Simulation summary

amorphous Al2O3 with 7.2 F per nm², reaction F* + MoCl5 → Cl* + MoFCl4 at a full inhibitor layer of aniline (bound by aniline → aniline*; 0.9 per nm²), 1.11 nm² cell, gas at 10 Pa / transition-state theory on optB88-vdW//r2SCAN+rVV10 (remark: not checked against measurements; from a constrained structure, not a true saddle; one patch of a glass that a learned potential made; the products lie above the transition state; the slab has a lower form; with estimated vibrations) / Arrhenius activation energy at 400 °C, relative to the adsorbed state: 0.65 eV / base-10 logarithm of the unimolecular rate constant from the adsorbed state in s⁻¹ at 400 °C: 8.3 / log10 γ (γ = reaction probability per collision) at 400 °C: -2.9
clean (111) surface of copper, reaction [C3H7O]* + Hf(NMe2)4 → NMe2* + [C3H7O]Hf(NMe2)3 (Hf(NMe2)4 = tetrakis(dimethylamido)hafnium) at a full inhibitor layer of isopropanol (bound by iPrOH → C3H7O* + ½ H2; 3.4 per nm²), less one molecule per cell,, 1.48 nm² cell, gas at 10 Pa / transition-state theory on rev-vdW-DF2//r2SCAN+rVV10 (remark: not checked against measurements; from a constrained structure, not a true saddle; the products lie above the transition state; the top may be a constrained point on the way into the layer; with estimated vibrations) / Arrhenius activation energy at 250 °C, relative to the adsorbed state: 0.88 eV / base-10 logarithm of the unimolecular rate constant from the adsorbed state in s⁻¹ at 250 °C: 1.4 / log10(k_rev/s⁻¹) at 250 °C: 3.4 / log10 γ (γ = reaction probability per collision) at 250 °C: -11.3
amorphous HfO2 with 6.7 F per nm², reaction Mo(CO)6 → Mo(CO)5* + CO, 1.19 nm² cell, gas at 10 Pa / transition-state theory on optB88-vdW//r2SCAN+rVV10 (remark: r2SCAN+rVV10 missed its lab check on sticking probabilities; includes a rearrangement of the surface; one patch of a glass that a learned potential made; the slab has a lower form) / Arrhenius activation energy at 250 °C, relative to the adsorbed state: 1.32 eV / base-10 logarithm of the unimolecular rate constant from the adsorbed state in s⁻¹ at 250 °C: 0.2
bare Ru(0001), reaction HfCl4 → HfCl3* + Cl* at a full inhibitor layer of p-toluidine (bound by toluidine → C7H8N* + ½ H2; 1.9 per nm²), 1.57 nm² cell, gas at 10 Pa / transition-state theory on r2SCAN+rVV10 (remark: not checked against measurements; an unconfirmed saddle; the inhibitors move aside, over an unknown barrier; the top may be a constrained point on the way into the layer; with estimated vibrations) / Arrhenius activation energy at 250 °C, relative to the adsorbed state: 0.16 eV / log₁₀ of the Arrhenius prefactor for the surface reaction starting from the adsorbed state, in s⁻¹, at 250 °C: 13.1 / base-10 logarithm of the unimolecular rate constant from the adsorbed state in s⁻¹ at 250 °C: 11.5 / log10(k_rev/s⁻¹) at 250 °C: 9.9 / log₁₀ of the forward reaction rate per surface site (s⁻¹) at 250 °C, back reaction ignored: 4.1
clean (110) surface of tungsten, reaction HfCp2Cl2 → C10H9Cl2Hf* + H* (by C-H scission; HfCp2Cl2 = dichlorobis(cyclopentadienyl)hafnium) at a full inhibitor layer of aniline (bound by aniline → C6H6N* + ½ H2; 2.7 per nm²), less one molecule per cell,, 1.48 nm² cell, gas at 10 Pa / transition-state theory on r2SCAN+rVV10 (remark: not checked against measurements; with estimated vibrations) / Arrhenius activation energy at 250 °C, relative to the adsorbed state: 0.68 eV / log₁₀ of the Arrhenius prefactor for the surface reaction starting from the adsorbed state, in s⁻¹, at 250 °C: 13.1 / base-10 logarithm of the unimolecular rate constant from the adsorbed state in s⁻¹ at 250 °C: 6.6 / log10(k_rev/s⁻¹) at 250 °C: 4.2 / log10 γ (γ = reaction probability per collision) at 250 °C: 0.0
amorphous SiO2 with 4.1 OH/nm², reaction O-H* + Ru(EtCp)(NC4H4) → O-Ru(EtCp)* + pyrrole (Ru(EtCp)(NC4H4) = (ethylcyclopentadienyl)(pyrrolyl)ruthenium) at a full inhibitor layer of (dimethylamino)trimethylsilane (bound by SiMe3(NMe2) + H* → SiC3H9* + C2H7N; 2.8 per nm²), 1.45 nm² cell, gas at 10 Pa / transition-state theory on HSE06-D3(BJ)//r2SCAN+rVV10 (remark: not checked against measurements; one patch of a glass that a learned potential made; the slab has a lower form; with estimated vibrations) / Arrhenius activation energy at 250 °C, relative to the adsorbed state: 0.82 eV / base-10 logarithm of the unimolecular rate constant from the adsorbed state in s⁻¹ at 250 °C: 4.1 / log10 γ (γ = reaction probability per collision) at 250 °C: -12.1
clean (110) surface of molybdenum, reaction Mo(CO)6 → Mo(CO)5* + CO* at a full inhibitor layer of hexanethiol (bound by HexSH → C6H13S* + ½ H2; 5.9 per nm²), 1.54 nm² cell, gas at 10 Pa / transition-state theory on r2SCAN+rVV10 (remark: not checked against measurements; a structure isn't fully relaxed; from a constrained structure, not a true saddle; the inhibitors move aside, over an unknown barrier; the top may be a constrained point on the way into the layer; with estimated vibrations) / Arrhenius activation energy at 250 °C, relative to the adsorbed state: 4.97 eV / base-10 logarithm of the unimolecular rate constant from the adsorbed state in s⁻¹ at 250 °C: -35.8 / log10 γ (γ = reaction probability per collision) at 250 °C: -49.6
Cu2O(100) with 5.6 bridging OH per nm² (a model of copper's native oxide), carrying the product of Ru(C6H6)(chd) → C12H13Ru* + H* (by C-H scission, and then H2O leaves to the gas, taking the surface's OH with it), reaction Ru(chd)(C6H5)* + H2 → Ru(C6H5)(H2)* + chd (with the co-reactant's H-H bond parted), 1.43 nm² cell, gas at 10 Pa / transition-state theory on HSE06-D3(BJ)//r2SCAN+rVV10 (remark: not checked against measurements; a higher saddle may lie on the way; a lower path may exist; an unconfirmed saddle; the precursor's own reaction is doubtful; the saddle may be that of another motion; with estimated vibrations) / Arrhenius activation energy at 250 °C, relative to the adsorbed state: 1.24 eV / base-10 logarithm of the unimolecular rate constant from the adsorbed state in s⁻¹ at 250 °C: 0.2 / log10(k_rev/s⁻¹) at 250 °C: 5.8 / log10 γ (γ = reaction probability per collision) at 250 °C: -12.7
bare TiN(100) slab, reaction TiI4 → TiI3* + I* at a full inhibitor layer of aniline (bound by aniline → C6H6N* + ½ H2; 4.5 per nm²), less one molecule per cell,, 1.78 nm² cell, gas at 10 Pa / transition-state theory on optB88-vdW//r2SCAN+rVV10 (remark: not checked against measurements; from a constrained structure, not a true saddle; the top may be a constrained point on the way into the layer; with estimated vibrations) / Arrhenius activation energy at 400 °C, relative to the adsorbed state: 0.71 eV / base-10 logarithm of the unimolecular rate constant from the adsorbed state in s⁻¹ at 400 °C: 6.8 / log10(k_rev/s⁻¹) at 400 °C: 5.0 / log₁₀ of the forward reaction rate per surface site (s⁻¹) at 400 °C, back reaction ignored: -1.4
amorphous MoO3 with 4.1 × 10¹⁴ OH/cm² (model of Mo native oxide), reaction O-H* + MoO2Cl2 → O-MoO2Cl* + HCl at a full inhibitor layer of pyridine (bound by pyridine → C5H4N* + H*; 2.0 per nm²), less one molecule per cell,, 1.46 nm² cell, gas at 10 Pa / transition-state theory on HSE06-D3(BJ)//r2SCAN+rVV10 (remark: not checked against measurements; a lower path may exist; from a constrained structure, not a true saddle; its electronic state is in doubt; one patch of a glass that a learned potential made; the constraint may raise the top; with estimated vibrations) / Arrhenius activation energy at 400 °C, relative to the adsorbed state: 1.39 eV / base-10 logarithm of the unimolecular rate constant from the adsorbed state in s⁻¹ at 400 °C: 2.8
β-Si3N4(0001) with 6.0 OH and 6.0 NH per nm², carrying the product of O-H* + Mo(NMe2)4 → O-Mo(NMe2)3* + HNMe2, reaction Mo(NMe2)3* + H2 → MoH(NMe2)2* + HNMe2, 1.50 nm² cell, gas at 10 Pa / transition-state theory on optB88-vdW//r2SCAN+rVV10 (remark: not checked against measurements; a bond of the adsorbed molecule is much longer than in the gas; the precursor's own reaction is doubtful; the slab has a lower form) / Arrhenius activation energy at 250 °C, relative to the adsorbed state: 1.08 eV / base-10 logarithm of the unimolecular rate constant from the adsorbed state in s⁻¹ at 250 °C: 3.0